Task: estimate the DFT (r2SCAN) result for IrRhCo4 (space group F-43m).
Answer: magnitude of the Co spin magnetic moment with spin-orbit coupling 2.11 μB, magnitude of the Rh spin magnetic moment with spin-orbit coupling 0.89 μB, magnitude of the Ir spin magnetic moment with spin-orbit coupling 0.84 μB and net spin magnetic moment including spin–orbit interaction 9.68 μB per formula unit

Q: What does r2SCAN+rVV10 give for TlBa3US6 (space group R-3c)?
A: The magnitude of the U spin magnetic moment with spin-orbit coupling is 1.08 μB.

Q: What does r2SCAN+rVV10 give for ReTl2KCl8 (space group P2/m)?
A: The magnitude of the Re spin magnetic moment with spin-orbit coupling is 1.35 μB and the net spin magnetic moment including spin–orbit interaction is 1.95 μB per formula unit.

Q: What does DFT (r2SCAN) give for PtPd4Mn3 (space group Cmmm)?
A: The magnitude of the Mn spin magnetic moment with spin-orbit coupling is 4.13 μB and the net spin magnetic moment including spin–orbit interaction is 4.10 μB per formula unit.

Q: What does DFT (r2SCAN) give for Fe2Pt3Zn (space group P4/mmm)?
A: The magnitude of the Fe spin magnetic moment with spin-orbit coupling is 3.33 μB and the net spin magnetic moment including spin–orbit interaction is 7.32 μB per formula unit.

Task: estimate the DFT (r2SCAN) result for Sr2IrO5 (space group Pnma).
Answer: magnitude of the Ir spin magnetic moment with spin-orbit coupling 0.97 μB

Q: What does r2SCAN+rVV10 give for OsTlLiCl6 (space group P-31c)?
A: The magnitude of the Os spin magnetic moment with spin-orbit coupling is 1.07 μB.

Q: What does r2SCAN+rVV10 give for Tl3Mn2VTe6 (space group C2/m)?
A: The magnitude of the Mn spin magnetic moment with spin-orbit coupling is 4.16 μB, the magnitude of the V spin magnetic moment with spin-orbit coupling is 2.34 μB and the net spin magnetic moment including spin–orbit interaction is 10.51 μB per formula unit.